We ran PBEsol on GaB2As3 [P3m1, trigonal] and found that its bulk modulus B is 104 GPa.
We ran PBEsol on Zr3CrN4 [C2/m] (at 10 GPa) and found that its electronic density of states near the Fermi level (within about 0.4 eV) is 0.368 states/eV per atom.